Simulation summary

ScTi3N4 (R-3m); PBE; stiffness matrix element C33 484.6 GPa; stiffness matrix element C44 191.4 GPa
Cd$_3$HgZnTe$_5$ (R3m); PBE; stiffness matrix element C33 64.92 GPa; stiffness matrix element C44 12.46 GPa
MgBe$_3$O$_4$ (P3m1); PBE; stiffness matrix element C33 395.2 GPa; stiffness matrix element C44 48.58 GPa
Nb$_2$WCrN$_2$ (P4mm); PBE; stiffness matrix element C33 510.6 GPa; stiffness matrix element C44 131.1 GPa; Poisson's ratio from the Hill-averaged bulk and shear moduli 0.261; polycrystalline P-wave velocity 7.026 km/s; v$_t$ (polycrystal) 3.995 km/s; Debye temperature from elastic constants 579.1 K
NiCuAl2 (P4/mmm); PBEsol; stiffness matrix element C33 188.8 GPa; stiffness matrix element C44 117.6 GPa; Poisson's ratio from the Hill-averaged bulk and shear moduli 0.301; polycrystalline P-wave velocity 6.405 km/s; v$_t$ (polycrystal) 3.419 km/s; Debye temperature from elastic constants 493.0 K
Na$_4$MgTe$_2$Br$_2$ (I4/mmm); PBE; stiffness matrix element C33 27.82 GPa; stiffness matrix element C44 12.41 GPa; frequency of the highest optical mode at Γ in the computed cell 266.3 cm⁻¹
Ti$_5$NbN$_6$ (P$\bar{3}$m1); PBE; stiffness matrix element C33 484.7 GPa; stiffness matrix element C44 206.4 GPa; Poisson's ratio from the Hill-averaged bulk and shear moduli 0.235
Hf$_2$TiCN$_2$ (P$\bar{3}$m1); PBE; stiffness matrix element C33 465.8 GPa; stiffness matrix element C44 182.5 GPa; Poisson's ratio from the Hill-averaged bulk and shear moduli 0.220; polycrystalline P-wave velocity 6.714 km/s; v$_t$ (polycrystal) 4.024 km/s; Debye temperature from elastic constants 588.7 K
CaZrO$_3$ (P3m1); PBE; stiffness matrix element C33 170.1 GPa; stiffness matrix element C44 78.87 GPa; Poisson's ratio from the Hill-averaged bulk and shear moduli 0.383; polycrystalline P-wave velocity 6.359 km/s; v$_t$ (polycrystal) 2.770 km/s; Debye temperature from elastic constants 396.9 K
In2ScAlO6 (R3); PBEsol; stiffness matrix element C33 250.0 GPa; stiffness matrix element C44 75.07 GPa; frequency of the highest optical mode at Γ in the computed cell 631.0 cm⁻¹; Poisson's ratio from the Hill-averaged bulk and shear moduli 0.316; polycrystalline P-wave velocity 7.026 km/s; v$_t$ (polycrystal) 3.643 km/s
PbCdSnTe$_3$ (P3m1); PBEsol; stiffness matrix element C33 65.85 GPa; stiffness matrix element C44 24.39 GPa; Poisson's ratio from the Hill-averaged bulk and shear moduli 0.322; polycrystalline P-wave velocity 3.180 km/s; v$_t$ (polycrystal) 1.629 km/s; Debye temperature from elastic constants 174.4 K
NiAuCu$_2$In$_2$ (P3m1); PBEsol; stiffness matrix element C33 237.3 GPa; stiffness matrix element C44 34.21 GPa; Poisson's ratio from the Hill-averaged bulk and shear moduli 0.366; polycrystalline P-wave velocity 4.114 km/s; v$_t$ (polycrystal) 1.892 km/s; Debye temperature from elastic constants 257.4 K
Lu$_6$AlGaO$_{12}$ (R$\bar{3}$); PBEsol; stiffness matrix element C33 226.3 GPa; stiffness matrix element C44 69.43 GPa; frequency of the highest optical mode at Γ in the computed cell 637.9 cm⁻¹; ΔH$_{mix}$ relative to Lu$_3$AlO$_6$ (R$\bar{3}$) and Lu$_3$GaO$_6$ (R$\bar{3}$) -4.368 meV atom⁻¹; Poisson's ratio from the Hill-averaged bulk and shear moduli 0.312; polycrystalline P-wave velocity 5.480 km/s
LaThIr$_6$B$_4$ (P6/mmm); PBEsol; stiffness matrix element C33 288.4 GPa; stiffness matrix element C44 123.4 GPa; frequency of the highest optical mode at Γ in the computed cell 691.2 cm⁻¹; Poisson's ratio from the Hill-averaged bulk and shear moduli 0.304; polycrystalline P-wave velocity 5.142 km/s; v$_t$ (polycrystal) 2.729 km/s
GaVC2 (P63mc); PBEsol; stiffness matrix element C33 211.1 GPa; stiffness matrix element C44 46.87 GPa; Poisson's ratio from the Hill-averaged bulk and shear moduli 0.351; polycrystalline P-wave velocity 7.038 km/s; v$_t$ (polycrystal) 3.368 km/s; Debye temperature from elastic constants 492.3 K
ScBSe3 (I-4m2); LDA; stiffness matrix element C33 171.7 GPa; stiffness matrix element C44 28.30 GPa; Poisson's ratio from the Hill-averaged bulk and shear moduli 0.287; polycrystalline P-wave velocity 5.478 km/s; v$_t$ (polycrystal) 2.992 km/s; Debye temperature from elastic constants 369.4 K